Simulation summary

[GGA-PBEsol] cubic Ta3Sb (No. 223): ρ(300 K) = 55.7 μΩ cm
[WC] beta-PbO2: formation enthalpy = -0.80 eV per atom [expt.: formation enthalpy -277 kJ/mol (rutile, 298 K)]
[r2SCAN+D3(BJ)] Ga3As2Sb (I-4m2): formation enthalpy = -0.34 eV per atom
[GW (G₀W₀@PBEsol)] geikielite (TiMgO3) (No. 148): calculated electronic band gap = 5.77 eV [expt.: band gap 3.7 eV (geikielite)]